Simulation summary

Task: estimate the r2SCAN with the RPA's correction result for a neutral V(O) center in Al(SO4)F (P-1).
Answer: energy of a vacancy of O with the RPA's correction 3.21 eV

Q: What does r2SCAN with the RPA's correction give for a neutral V(O) center in InAl(BO3)2 (R-3)?
A: The energy of a vacancy of O with the RPA's correction is 6.36 eV.

Task: estimate the r2SCAN with the RPA's correction result for a neutral V(O) center in monoclinic bismuth scandate.
Answer: energy of a vacancy of O with the RPA's correction 4.78 eV